* initially bare anatase TiO2(101), after replacing 0.9 O per nm² by S, reaction O(surface) + H2S(g) → S(surface) + H2O(g), 1.16 nm² cell: HSE06//r²SCAN+rVV10 (remark: not checked against measurements) cumulative average reaction energy up to this coverage, starting from zero 0.23 eV
* O/diamond(100), coverage 7.9 O nm⁻², adsorbed on the clean 2×1 reconstruction with symmetric dimers, reaction H2O(g) → O(surface) + H2(g), simulation cell with a 1.01 nm² cross-section parallel to the surface: RPBE//r²SCAN+rVV10 (remark: r2SCAN+rVV10 missed its lab check on metals; a rebuilt layer, which a real surface needn't reach; r2SCAN+rVV10's magnetism here may be an artefact) cumulative average reaction energy up to this coverage, starting from zero -0.02 eV
* initially bare a-HfO$_2$ with 7.5 HF adsorbed per nm², reaction HF(g) → HF(surface, split or whole), simulation cell with a 1.20 nm² cross-section parallel to the surface: r²SCAN+rVV10 (remark: not checked against measurements; a rebuilt layer, which a real surface needn't reach; one patch of a glass that a learned potential made) cumulative average reaction energy up to this coverage, starting from zero -1.71 eV, ΔE$_r$ averaged over the coverage interval starting at 5.0 nm⁻² and ending at this coverage -1.29 eV
* 1L MoS$_2$, adsorbed fluorine at an areal density of 5.7 atoms/nm², reaction 1/2 F2(g) → F(surface), simulation cell with a 1.40 nm² cross-section parallel to the surface: HSE06//r²SCAN+rVV10 (remark: not checked against measurements; a rebuilt layer, which a real surface needn't reach) cumulative average reaction energy up to this coverage, starting from zero -1.61 eV, ΔE$_r$ averaged over the coverage interval starting at 2.9 nm⁻² and ending at this coverage -2.25 eV